Computed values

Q: What does SevenNet-l3i5 (machine-learned potential) give for cubic CdS (space group F-43m) (biaxially strained by -3% in the (111) plane)?
A: The energy difference ΔE with respect to the unstrained lattice is 12.80 meV per atom and the mean biaxial stress (tension positive) is -2.652 GPa.

Task: estimate the GGA-PBEsol result for ordered Si0.5Ge0.5 (space group P3m1) (+2% uniaxial deformation along [0001], cell otherwise fixed).
Answer: mean nearest-neighbor separation 2.410 angstrom, shortest center-to-vertex distance in the Si coordination polyhedron 2.384 angstrom and maximum first-shell bond length around silicon 2.439 angstrom

Task: estimate the PET-OMAD-S (machine-learned potential) result for ordered Sc0.5Al0.5N (space group P4/mmm).
Answer: shear modulus (VRH average) 173.7 GPa, Hill-averaged Young's modulus 407.2 GPa, elastic stiffness constant C11 475.0 GPa, elastic stiffness constant C12 45.45 GPa, elastic stiffness constant C13 110.8 GPa and elastic stiffness constant C33 380.1 GPa

Task: estimate the optB88-vdW result for PdPtTi2Si4 (space group Pm) (-1% uniaxial deformation along [010]).
Answer: calculated band gap 0.00 eV

Q: What does r2SCAN meta-GGA give for NiAgRbF5 (space group Imma)?
A: The maximum site-projected spin moment is 1.670 μ_B.

Q: What does PBE+D3(BJ) give for ZrCl3 (space group P63/mcm) (biaxially strained by -2% in the (11-20) plane)?
A: The perpendicular strain ε_⊥ along the (11-20) normal is 1.007 %.

Task: estimate the PW91 result for cubic PbCsCl3.
Answer: calculated band gap 2.16 eV

Q: What does DFT-LDA give for a two-dimensional crystal of MoWS3Se (remark: doubtful)?
A: The valence band maximum below the vacuum level is 6.13 eV.

Q: What does PET-MAD-S 1.6 (machine-learned potential) give for In3PAs2 (space group Cmc21)?
A: The elastic Debye temperature θ_D is 252.1 K.

Q: What does LAK give for BaSrZrTiO6 (space group Pmm2) (-2.4% uniaxial strain along [001], other dimensions held)?
A: The electron effective mass is 0.68 m0.

Task: estimate the LAK result for cubic SrZrO3 (space group Pm-3m).
Answer: softest optical mode frequency at q = 0 (negative if unstable) -54.94 1/cm

Q: What does GFN1-xTB (tight binding) give for CdPb3Te4 (space group R-3m)?
A: The elastic stiffness constant C44 is 45.79 GPa, the Poisson's ratio (Voigt–Reuss–Hill average) is 0.341, the aggregate compressional wave velocity V_P is 3.618 km/s, the S-wave velocity of the polycrystalline material is 1.778 km/s and the elastic Debye temperature θ_D is 191.8 K.